DFT results

| compound | space group | system | method | remark | result | experiment |
|---|---|---|---|---|---|---|
| VCl2I | Amm2 | neutral I self-interstitial (I(i)), 32-atom simulation cell | HSE06+D3(BJ) | - | density of states within about 0.4 eV of the Fermi energy 0.003 states/eV per atom; total spin magnetic moment of the cell 15 μ_B; largest single-site spin moment (m_max) 1.885 μ_B | - |
| AgPt2B(110) surface | P2_1/m | 12.5 Å thick layer | PET-OMat-S (machine-learned potential) | - | surface energy γ 1.2 J/m^2 | - |
| Cu3Co3Pt2 | C222 | - | PBEsol+SOC | - | density of states within about 0.4 eV of the Fermi energy 1.133 states/eV per atom; largest single-site spin moment (m_max) 1.718 μ_B; maximum on-site orbital magnetic moment (absolute value) 0.095 μ_B | - |
| NiSrF4 | Cmc2_1 | - | r²SCAN | not the ground state | largest single-site spin moment (m_max) 1.758 μ_B | - |
| Au2Co3Ta2(0001) surface | R-3m | 6.6 Å thick layer | LDA | doubtful | electron work function 5.3 eV | - |
| KIBr6 | C2/m | - | HSE | - | length of lattice vector a 8.876 angstrom; cell parameter along the b axis 12.72 angstrom; c lattice constant 6.698 angstrom | - |
| Cd9Se3Te5S | P31m | near configuration | B1WC | - | computed largest gap near EF 1.059 eV; computed electronic gap between occupied and empty levels 1.059 eV | - |
| VNb2Ta4C7 | R3m | Sn on the Ta site (Sn(Ta)) (site 3 of 4), with 25% tin | r²SCAN+SOC | - | density of states within about 0.4 eV of the Fermi energy 0.293 states/eV per atom | - |
| IrCr(11-20) surface | P-6m2 | 4.0 Å thick layer | GGA-PBEsol | - | density of states within about 0.2 eV of the Fermi energy 1.268 states/eV per atom; largest single-site spin moment (m_max) 0.788 μ_B | - |
| MgZn7S5Se3 | Cm | neutral S vacancy (site 5 of 5), 32-atom cell, from the pure elements | GGA-PBEsol | - | defect formation energy 3.7 eV | - |
| W4MoS7Se3 | Cm | - | HSEsol+SOC | doubtful: the k-points may have missed a band edge, or a crossing of bands | computed Eg (direct) 2.084 eV | - |
| zinc metavanadate | C2 | Cr on the Zn site (Cr(Zn)), sublattice concentration 1/4 | GGA-PBEsol | - | total spin magnetic moment of the cell 4 μ_B; largest single-site spin moment (m_max) 2.369 μ_B | - |
| Ca2AgIn | Pmma | (110) surface, 9.1 Å film | WC | doubtful: it includes the strain energy of another functional's geometry | surface energy γ 0.8 J/m^2 | - |
| Sn3Si5 | Pm | neutral O at an interstitial site (O(i)), Sn-rich case, periodic cell with 32 atoms | GGA-PBEsol | - | defect formation energy -2.8 eV | - |
| Sn5Ni5Zr4Sc | R3m | neutral Zr vacancy (VZr) (site 4 of 4), vs. pure elements, 45 atoms/cell | PET-OMAD-S (machine-learned potential) | - | defect formation energy 4.5 eV | - |
| zircon-type hafnium(IV) silicate | - | Na on the Hf site (NaHf), sublattice concentration 1/6 | HSE | - | computed largest gap near EF 4.431 eV; computed electronic gap between occupied and empty levels 0.000 eV; total spin magnetic moment of the cell 3 μ_B; largest single-site spin moment (m_max) 0.439 μ_B | undoped HfSiO4 (amorphous): band gap 6.0 eV |
| Cd2ZnCo6Si3 | Cmmm | - | r²SCAN | - | density of states within about 0.4 eV of the Fermi energy 0.549 states/eV per atom; shear modulus (VRH average) 94.20 GPa; Young's modulus E in the Hill approximation 241.2 GPa; formation energy referenced to the P4/mmm phases of Co2ZnSi and Co2CdSi 16.07 meV/atom; isotropic Poisson ratio (VRH) 0.281; longitudinal sound velocity vl (polycrystalline) 6.032 km/s | - |
| Ga2InAs2Sb(010) surface | Cm | 6.3 Å thick layer | HSE | - | computed Eg (direct) 1.274 eV | - |
| In3Se2 | Fdd2 | neutral Se interstitial, 30-atom cell | rev-vdW-DF2 | - | density of states within about 0.4 eV of the Fermi energy 0.269 states/eV per atom | - |
| AgAuSc(110) surface | P4/mmm | 7.4 Å thick layer | HSE12s | doubtful: it includes the strain energy of another functional's geometry | surface energy γ 1.2 J/m^2 | - |
| Au2V4CN | P-3m1 | - | r²SCAN-L | - | computed Eg 0.0 eV | - |
| In12ScSr3 | P4/mmm | Pb on the In site (PbIn) (site 3 of 5), sublattice concentration 1/24 | PET-OMAD-S (machine-learned potential) | - | ΔE_sub 0.0 eV | - |
| CuPt2Co2(110) surface | Imm2 | 4.3 Å thick layer | GGA-PBEsol | - | surface energy γ 1.9 J/m^2 | - |
| zircon-type ScVO4 | I41/amd | La substituting for V, 25% La | r²SCAN | - | average distance from the dopant site to its 4 nearest neighbors 2.371 angstrom; ΔV_atom/V_atom 11.39 % | - |
| Cu5Ag2 | R-3m | - | vdW-DF-cx | - | computed Eg 0.0 eV | - |
| Ba2SeTe(010) surface | Pmmn | 10.2 Å thick layer | GGA-PBEsol | - | surface energy γ 0.3 J/m^2 | - |
| Bi2AgS3F | P2_1/m | - | LDA | - | computed largest gap near EF 0.247 eV; computed electronic gap between occupied and empty levels 0.247 eV | - |
| MgPd3O6 | Cmmm | Li substituting for Mg, 1 in 4 | r²SCAN+D3(BJ)-ATM | - | computed electronic gap between occupied and empty levels 0.000 eV | - |
| In3Au | - | slab cut parallel to the (100) plane, thickness ~10 Å, Sn replacing the outermost In atoms | r²SCAN | - | electron work function 4.3 eV | - |
| TiVSi4(110) surface | F222 | 4.0 Å thick layer | r²SCAN | - | electron work function 3.9 eV | - |
| SrLa2Rh9 | R-3m | - | r²SCAN | - | density of states within about 0.4 eV of the Fermi energy 0.960 states/eV per atom | - |
| LiNbO3-type magnesium titanium trioxide | R3c | Sr on the Ti site (SrTi), sublattice concentration 1/8 | LAK | - | total spin magnetic moment of the cell 2 μ_B; largest single-site spin moment (m_max) 0.513 μ_B | - |